Ir/Ir(111), single adatom at a B-type step with alternating Ir and Cu edge atoms
functional: transition-state theory on PBEsol with r2SCAN+rVV10's prefactor
remark: the same calculation in r2SCAN+rVV10 missed its lab check on barriers; the adatom is metastable, as it's lower once it enters or rearranges the surface; the added element's arrangement is assumed
terrace hopping rate per path at 25 °C: 69000 s⁻¹
terrace hopping rate per path at 100 °C: 2.3e+06 s⁻¹
terrace hopping rate per path at 250 °C: 1.2e+08 s⁻¹
terrace hopping rate per path at 400 °C: 1.1e+09 s⁻¹

single Rh adatom at an A-type step on Rh(111) with Bi in every other edge site
functional: transition-state theory on PBEsol
remark: the same calculation in r2SCAN+rVV10 missed its lab check on barriers; the adatom is metastable, as it's lower once it enters or rearranges the surface; the added element's arrangement is assumed
terrace hopping rate per path at 25 °C: 1.3e+10 s⁻¹
terrace hopping rate per path at 100 °C: 3.5e+10 s⁻¹

Mo/Mo(110), single adatom at a close-packed step with alternating Mo and Sb edge atoms
functional: transition-state theory on r2SCAN+rVV10
remark: this method missed its lab check on barriers; the adatom is metastable, as it's lower once it enters or rearranges the surface; the slab's magnetism may be an artefact; the added element's arrangement is assumed
terrace hopping rate per path at 25 °C: 130 s⁻¹
terrace hopping rate per path at 100 °C: 14000 s⁻¹
terrace hopping rate per path at 250 °C: 3.1e+06 s⁻¹
terrace hopping rate per path at 400 °C: 6.1e+07 s⁻¹

single Co atom adsorbed at the B step edge (triangular microfacet) of Cu(111)
functional: transition-state theory on PBEsol with r2SCAN+rVV10's prefactor
remark: the same calculation in r2SCAN+rVV10 missed its lab check on barriers; only a scale, as the barrier is under 3 kT
terrace hopping rate per path at 25 °C: 2.4e+11 s⁻¹
terrace hopping rate per path at 100 °C: 3.7e+11 s⁻¹
terrace hopping rate per path at 250 °C: 6e+11 s⁻¹
terrace hopping rate per path at 400 °C: 7.9e+11 s⁻¹

lone Pd adatom at an A-type step edge on the Pd(111) surface
functional: transition-state theory on PBEsol
remark: the same calculation in r2SCAN+rVV10 missed its lab check on barriers; only a scale, as the barrier is under 3 kT
terrace hopping rate per path at 250 °C: 1.1e+11 s⁻¹
terrace hopping rate per path at 400 °C: 2e+11 s⁻¹

Ru monomer at a triangular-microfacet B step of Ru(0001) with every third edge atom replaced by Si
functional: transition-state theory on RPBE with PBEsol's prefactor
remark: the same calculation in r2SCAN+rVV10 missed its lab check on barriers; functionals disagree on its spin; the added element's arrangement is assumed
terrace hopping rate per path at 25 °C: 0.22 s⁻¹
terrace hopping rate per path at 100 °C: 97 s⁻¹
terrace hopping rate per path at 250 °C: 100000 s⁻¹
terrace hopping rate per path at 400 °C: 4.9e+06 s⁻¹

Au/Au(111), single adatom at a B-type step
functional: transition-state theory on r2SCAN+rVV10
remark: this method missed its lab check on barriers
terrace hopping rate per path at 25 °C: 2.9e+10 s⁻¹
terrace hopping rate per path at 100 °C: 6.2e+10 s⁻¹

single Co atom adsorbed at the B step edge (triangular microfacet) of Pt(111)
functional: transition-state theory on RPBE with PBEsol's prefactor
remark: the same calculation in r2SCAN+rVV10 missed its lab check on barriers
terrace hopping rate per path at 25 °C: 1e+09 s⁻¹
terrace hopping rate per path at 100 °C: 5.2e+09 s⁻¹
terrace hopping rate per path at 250 °C: 3.3e+10 s⁻¹
terrace hopping rate per path at 400 °C: 9.1e+10 s⁻¹